DFT results

* NaTlTe (space group P4/nmm): Boltzmann equation in r2SCAN+rVV10 mean relative phonon linewidth at 300 K (BTE, r2SCAN) 8.00 %
* ordered Hg<sub>0.4</sub>Cd<sub>0.4</sub>Zn<sub>0.2</sub>Se (space group I-4m2, No. 119): Boltzmann equation in r2SCAN+rVV10 mean relative phonon linewidth at 300 K (BTE, r2SCAN) 11.62 %